First-principles data

1. gas-phase dipolar dissociation e⁻ + GaCl$_{2}$(NH$_{3}$) → GaCl$_{2}$⁻ + NH$_{3}$⁺ + e⁻: CCSD(T)//ωB97X-D3(BJ) (remark: not checked against measurements) thermodynamic threshold energy at 0 K 7.98 eV
2. isolated slab with 8 metal-atom layers built from bulk ferroelectric Pca21 ZrO$_{2}$ in the (101) orientation, polar c axis, 3 O adsorbed as peroxide per 37 Å² cell on each surface: one-shot HSE06 on r²SCAN+rVV10 orbitals and geometries (remark: this method missed its lab check; the k-mesh can miss a band edge) bulk-referenced ionization potential of the positively polarized surface 7.82 eV, bulk-referenced ionization potential of the negatively polarized surface 9.77 eV
3. (31$\bar{4}$1) twin in hexagonal close-packed zirconium: PBEsol (remark: the same calculation in r2SCAN missed its lab check; a lower structure may exist; may depend on the cell's size; the boundary is a wide layer) σ$_{GB}$ (grain boundary energy) 0.499 J m⁻²
4. C (carbon) in Fd$\bar{3}$m, cubic, Cu interstitial, q = +1, no scattering by free electrons or holes: HSE06 (partly with r²SCAN force constants) + T-matrix and Boltzmann transport (remark: the same calculation in r2SCAN missed its lab check on dopants that give free carriers; may not be converged in the phonon mesh; from a small supercell, whose images affect the defect strongly) n$_{defect}$ for a 10% reduction in κ$_{L}$ at 300 K 5.1e+17 cm⁻³, n$_{defect}$ for a 50% reduction in κ$_{L}$ at 300 K 9.3e+18 cm⁻³